First-principles data

DFT (PBEsol) run on Nb6BiSb [Pm-3] finished: density of electronic states g(E) within roughly 0.2 eV on either side of the Fermi level = 0.510 states/eV per atom, polycrystalline shear modulus in the Voigt-Reuss-Hill approximation = 82.15 GPa, E_Hill = 214.1 GPa, C11 = 325.8 GPa, C12 = 109.4 GPa, C44 = 68.24 GPa
optB88-vdW run on GeSi11 [Cm, no. 8], +3.6% biaxial strain in (001), no Poisson relaxation finished: hole effective mass (harmonic mean over directions) = 0.185 m_e
PBE+U run on Gd6Cu16Ge7 [Fm-3m, no. 225] finished: unit-cell parameter a = 12.39 Å
DFT (PBE) run on MnFeNi2 [C2/m, no. 12] (remark: not the ground state) finished: V/N = 11.3 Å3/atom